Simulation summary

ZrTaWMoAl12 in #25 by MACE-MPA-0 (machine-learned potential) => GH 91.16 GPa, E_Hill 227.4 GPa, highest Gamma-point phonon wavenumber of the calculated cell 385.7 1/cm, formation energy referenced to the Pmmm phases of Ta2WMoAl12 and Zr2WMoAl12 -3.151 meV atom⁻¹, Poisson's ratio (Hill) 0.247, polycrystalline longitudinal elastic wave velocity vl 6.774 km s⁻¹
zinc-blende AlAs in F-43m, neutral Al-on-As antisite, 32-atom cell by PBE => total spin moment per cell 1.99 Bohr magnetons, largest local magnetic moment (spin contribution) 0.239 Bohr magnetons
Cu3Au-type Pt3Zn (1 1 1), 6.7-Å-thick slab by PBEsol => mean NN distance 2.704 angstrom, separation of the film's two opposite outermost atomic planes 4.580 angstrom, minimum interatomic distance 2.691 angstrom
Ta2NbN3 in #189 by PBEsol => formation energy from the elements -1.37 eV per atom
rock-salt CaSe (0 0 1), 14.9-Å-thick slab by PBE => E_vac − E_VBM 4.80 eV
NaSbSSe in #160 by PET-OMat-S (machine-learned potential) => average volume per atom 24.9 Å³ per atom
hexagonal NiSe (10-10), 6.3-Å-thick slab by PBEsol => surface formation energy 0.58 J m-2
In5P2As2Sb in I-4m2, (100) surface, 8.6 Å film by revTPSS => theoretical Eg^dir 0.866 eV
InGaPAs in I212121 by HSEsol => theoretical Eg 0.99 eV
Sc3Al2InN6 in #8 by r²SCAN => mean bond length at the Sc site for 6-fold coordination 2.230 angstrom, mean bond length at the Al site for 6-fold coordination 2.137 angstrom
ordered W0.5Mo0.5SSe in #6, sheet, 2L by HSE06@PBE => electron affinity χ 3.57 eV
TiHfCN (11-20) in #160, 9.5-Å-thick slab by PBEsol => workfunction 3.10 eV
α-Ga, Pb_Ga center, 25% Pb-doped, under +2.4% (100) epitaxial strain by LDA => mean density of states in a window of roughly ±0.4 eV centred on EF 0.399 states/eV per atom
altaite (PbTe), (0 0 1) facet, 16.1-Å-thick slab by PBEsol => E_vac − E_VBM 4.56 eV [lab value: PbTe (Fm-3m): ionisation energy 5 eV (photoemission threshold)]
Ge2SiH, sheet, fluorine replacing the outermost hydrogen by HSE06 => E_vac − E_VBM 7.45 eV
Rb2CaHfSe4 (0 1 0) in #12, 10.1-Å-thick slab by LDA => E_vac − E_VBM 3.98 eV
body-centered cubic Nb (1 1 0), 11.7-Å-thick slab by EAM (force field) => surface formation energy 2.04 J m-2 [lab value: Nb (Im-3m): mean surface energy 2.1 J/m² (high temperature, printed temperature unit doubtful)]
SnO2 (0001) in #154, 8.5-Å-thick slab by PBE+D3 (remark: doubtful: it includes the strain energy of another functional's geometry) => surface formation energy 0.52 J m-2
Al4Zr2C5 in #166, Va_Al× center (site 1 of 2), 44-atom simulation cell by r²SCAN => mean density of states in a window of roughly ±0.4 eV centred on EF 0.097 states/eV per atom
GaAl4P5 in Cm, neutral Cu interstitial, 30-atom cell, from the pure elements by MACE-MPA-0+D3(BJ) (machine-learned potential) => E_form 1.57 eV
SrPd2Ge2 (1 0 0) in #139, 8.7-Å-thick slab by r²SCAN => workfunction 3.84 eV
Hf4CN in Cmmm by BLYP => mean density of states in a window of roughly ±0.4 eV centred on EF 0.512 states/eV per atom
CsCl-type CoSi (1 1 0), 11.8-Å-thick slab by PBE => mean NN distance 2.353 angstrom, separation of the film's two opposite outermost atomic planes 10.03 angstrom, minimum interatomic distance 2.290 angstrom
tetragonal rutile VO2 (0 0 1), 5.7-Å-thick slab by r²SCAN (remark: doubtful: it includes the strain energy of another functional's geometry) => surface formation energy 1.25 J m-2